Q: What does rev-vdW-DF2 give for the O3 adsorption complex on clean Ru(10-10) (adsorbed as the whole molecule, 1.09 per square nanometre) (remark: at best metastable, as a reacted form is lower in r2SCAN+rVV10)?
A: The shortest bond from adsorbate O to surface Ru is 1.90 Å.